Simulation summary

According to hybrid DFT (HSE06), TiNbO4 in Cm has a calculated least direct gap of 0.85 eV.
At the DFT (r2SCAN) level, Y2Fe2C3 in C2/m, no. 12 shows a states at the Fermi level per eV per atom of its element (Y 4d) of 0.39, a states at the Fermi level per eV per atom of its element (Fe 3d) of 0.81 and a states at the Fermi level per eV per atom of its element (C 2p) of 0.19.
According to DFT (r2SCAN), Fe3Co5 in P4/mmm, no. 123 has a shear modulus of 104 GPa, a Young's modulus of 266 GPa, a Poisson ratio of 0.28, a density of 8.49 g/cm³, a hydrostatic bulk modulus of 199 GPa and a universal anisotropy index of 0.90.
According to DFT (r2SCAN), Mn2PtN in Pmmn, no. 59 has a nearest neighbours (Mn–N) of 2.01 Å and a nearest neighbours (Mn–Pt) of 2.70 Å.